Simulation summary

r²SCAN+rVV10 predicts that AlAsO4(100) surface [Cmmm, #65] (15.0 Å film) has a work function of 7.91 eV.
r²SCAN+SOC predicts that Pd5S2 [P-1, #2] has a density of states within about 0.4 eV of the Fermi level of 0.561 states/eV per atom.
DFT (PBEsol) gives Ni3PtAg5 [Imm2, #44] an energy of formation of 0.14 eV per atom.
DFT (r2SCAN) gives a neutral Cd vacancy (site 1 of 6) in Cd2SeTe [Pmm2] (24-atom cell) (remark: doubtful) a net spin moment of the cell of 0.121 μB and a largest spin moment on one atom of 0.072 μB.
PET-OMat-S (machine-learned potential) gives the (11-20) surface of CoAuIn3 [P3m1] (6.7 Å film) a surface energy of 0.65 J/m².
DFT (r2SCAN) predicts that a neutral Sr-on-Ba antisite in BaSrZnAs2 [Cmc21] (30-atom cell) has a mean outward shift of the defect site's first shell of neighbours of -0.051 Å and a largest shift of a host atom of 0.075 Å.
r²SCAN+rVV10 predicts that Ru2Ni3Al5(100) surface [Cmmm, #65] (8.1 Å film) (remark: doubtful: it includes the strain energy of another functional's geometry) has a surface energy of 2.44 J/m².
DFT (r2SCAN) gives NiTeS2(11-20) surface [R-3m, #166] (6.8 Å film) a density of states within about 0.2 eV of the Fermi level of 0.643 states/eV per atom.
r²SCAN+D3(BJ) gives a neutral In monovacancy in SrIn2N2 [P6_3/mmc, #194] (40-atom cell) a net spin moment of the cell of 1 μB and a largest spin moment on one atom of 0.331 μB.
DFT (r2SCAN) predicts that Fe5O8(110) surface [C2/m, #12] (4.8 Å film) has a net moment of 1.69 μB per atom.
DFT (r2SCAN) predicts that PdInPb [Ima2, #46] has a transverse speed of sound in a polycrystal of 1.613 km/s and an elastic Debye temperature of 193.0 K.
hybrid DFT (HSE06) gives SrCoAsO6 [P312, #149] an energy of formation of -1.48 eV per atom.